- TaN [P-6m2], phosphorus trapped by the tantalum vacancy: PBEsol on rescaled r²SCAN geometries (remark: not checked against measurements; the small cell strains the interstitial, raising its energy) common logarithm of the vacancy content per matrix atom that puts half of the P in P–vacancy complexes at 100 °C -83.6, common logarithm of the vacancy content per matrix atom that puts half of the P in P–vacancy complexes at 400 °C -46.7, common logarithm of the vacancy content per matrix atom that puts half of the P in P–vacancy complexes at 800 °C -29.7